Formula  Case  Functional  Remark  Result
α-cristobalite SiO2(101) with 4.9 single silanols per nm²  band of the bend of OH bonded to Si and Zn (one mode per cell) at the reacting site before the step Zn-O-H* + Hf(NMe2)4 → Zn-O-Hf(NMe2)3* + HNMe2 (earlier: ZnMe2 binds at O-H and loses Me as CH4, then H2O replaces the grafted group's Me with OH, releasing CH4), 1.6 nm² cell  rev-vdW-DF2  such values missed their lab check in r2SCAN+rVV10  harmonic vibrational wavenumber ν̃ 994 1/cm
(NH2 + H)/Si(100)-(2×1) with one pair on every dimer and all pairs oriented alike along the row  band of the symmetric C-H stretch of CH3 bonded to N (3 modes per cell) at the reacting site after the step N-H* + Hf(NEtMe)4 → N-Hf(NEtMe)3* + HNEtMe, 1.2 nm² cell  PBEsol  the product may have lower forms  intensity-weighted average harmonic wavenumber 2851 1/cm
(0001) surface of β-Si3N4 bearing 6.0 NH2 and 6.0 NH per square nanometer  band of the rock of CH3 bonded to Si (the lower in wavenumber of 2 such; one mode per cell) at the reacting site after the step N-H* + SiMe2(NMe2)2 → N-SiMe2(NMe2)* + HNMe2, 1.5 nm² cell  rev-vdW-DF2  such values missed their lab check in r2SCAN+rVV10; the product may have lower forms  harmonic vibrational wavenumber ν̃ 735 1/cm